bismuth oxyselenide (Bi2O2Se) (I4/mmm), (100) face, 7.7 Å slab by PBEsol => mean nearest-neighbour distance 2.305 angstrom, film thickness t from the outermost nuclear positions 6.033 angstrom, minimum interatomic distance 2.086 angstrom
LaCoSi (P4/nmm), (100) face, 8.1 Å slab by PBE => mean nearest-neighbour distance 2.464 angstrom, film thickness t from the outermost nuclear positions 6.389 angstrom, minimum interatomic distance 2.273 angstrom